Calculated properties

Fm-3m TiN(100) on R-3m SrNiF6(11-20); r2SCAN+rVV10 with HSE06 band edges (remark: this method failed a lab check: a barrier's change between two metals on one substrate); electron barrier 0.491 eV; hole barrier 3.34 eV
Pm-3m Cu3Au (111) on a P6/mmm ScB2 (10-11) substrate; r2SCAN+rVV10; work of separation 3.04 J/m²; shortest distance across 2.11 Å; contact potential 1.22 eV